Computed values

Cd7Sb (space group P4/mmm), same cell size and shape as Cd7Ge by r2SCAN (remark: doubtful) -> near-Fermi-level density of states (DOS, window half-width ≈ 0.2 eV) 0.387 states/eV per atom
NbSc3N4 (space group Pm-3m) by PET-OMAD-S (machine-learned potential) -> bulk elastic modulus 230 GPa
Sn2Se3Te, sheet by rSCAN (remark: doubtful) -> E_vac − E_CBM 5.68 eV
ZnSnAl4O8 (space group C2/m), -0.75% biaxial strain in the (001) plane by PET-OMAD-S (machine-learned potential) -> V/N 10.4 Å³/atom
Li4Rh2HgPb (space group R3m) by MACE-MPA-0 (machine-learned potential) -> V/N 16.3 Å³/atom
Cd4MnSe5 (space group R3m) by PBEsol -> ΔHf -0.49 eV/atom
W3GeSi5 (space group Fmm2), under uniaxial strain of -1% in the [001] direction by LAK (remark: doubtful) -> near-Fermi-level density of states (DOS, window half-width ≈ 0.2 eV) 0.065 states/eV per atom
InGaS2, sheet by r²SCAN+SOC -> average in-plane Young's modulus of the sheet 70.69 N/m
AlMo3 (space group Immm) by WC -> calculated energy band gap 0.00 eV; vs experimental value: AlMo3 (A15, Pm-3n): band gap 0 eV (a metal, no gap)
ordered PtNiSi0.5Ge1.5 (space group Pm) by PET-OMat-S (machine-learned potential) -> bulk elastic modulus 141 GPa
WS3 (space group P-42_1m) by optB88-vdW -> V/N 31.2 Å³/atom
phenacite-type Ge3N4 by PBEsol -> calculated energy band gap 1.70 eV
Be2Zn2S3Se (space group P3m1) by PET-MAD-S 1.6+D3(BJ) (machine-learned potential) -> ΔHf -1.04 eV/atom
Zr2PbSrO6 (space group I-42m), (001) biaxial strain, ε = -1.5% by PBE (remark: doubtful) -> directional harmonic mean hole mass ⟨1/mh*⟩⁻¹ 1.338 mₑ
ilmenite SnMgO3 by HSE06@PBE -> calculated energy band gap 4.12 eV; vs experimental value: SnMgO3 (phase not stated): optical gap 3.38 eV (film, direct allowed, spray-deposited from 1:1 Mg:Sn solution, annealed at 500 C, Tauc plot)
Te3MoO12 (space group Pmm2) by PBEsol -> ΔHf -1.02 eV/atom
NbTiN2 (space group Fd-3m) by PBE -> V/N 10.2 Å³/atom
In2AlN3 (space group P3m1), +2% biaxial strain in the (10-10) plane by PBEsol -> strain energy 8.851 meV atom⁻¹, average in-plane stress (tensile positive) 5.174 GPa
Ni3RuSi4 (space group Pm) by LDA -> near-Fermi-level density of states (DOS, window half-width ≈ 0.2 eV) 0.230 states/eV per atom
HfGeSi4N8 (space group R3m), -3% biaxial strain in the (10-10) plane, other dimensions held by LDA -> average nearest-neighbor distance 1.814 angstrom, shortest Hf nearest-neighbour distance 2.021 angstrom, largest Hf–ligand distance in the first coordination shell 2.062 angstrom
SnGe6Pb (space group Pm) by MACE-MPA-0 (machine-learned potential) -> ΔHf 0.11 eV/atom
Ba2Hf2Se3Te3 (space group P-6m2), at 2 GPa by LAK -> V/N 32.1 Å³/atom
ordered NiGe0.5Si0.5 (space group Pmn2_1) by PBEsol -> ΔHf -0.48 eV/atom
ordered Ta0.5Nb0.5MoAs2 (space group Pm), (001) biaxial strain, ε = -2.4% by PBEsol -> calculated energy band gap 0.00 eV
Al3YLa2O9 (space group P-3m1), under uniaxial strain of +1.6% in the [11-20] direction by r²SCAN+D3(BJ)-ATM -> electron effective mass 0.53 mₑ
MgSnO2 (space group Aem2) by LDA -> electron effective mass 0.37 mₑ
Tl5Th3 (space group Cmcm) by PBEsol -> ΔHf -0.22 eV/atom
antifluorite PbMg2, same cell size and shape as Mg2Sn by AM05 -> lowest Γ-point phonon frequency excluding acoustic modes (imaginary reported as negative) 187.7 cm⁻¹
AlB3N4 (space group P3m1), (11-20) biaxial strain, ε = +1% by PBE -> directional harmonic mean hole mass ⟨1/mh*⟩⁻¹ 0.955 mₑ, strain energy 2.922 meV atom⁻¹, average in-plane stress (tensile positive) 7.426 GPa
EuCu5InAl6 (space group Imm2) by PBE+U -> cell length a 5.213 angstrom, length of lattice vector b 8.969 angstrom, unit-cell parameter c 8.877 angstrom
YSi2TaO8 (space group I-4m2), under uniaxial strain of -2% in the [100] direction by PBE -> V/N 11.1 Å³/atom
PbSn2Si (space group R3m) by LDA -> near-Fermi-level density of states (DOS, window half-width ≈ 0.2 eV) 0.137 states/eV per atom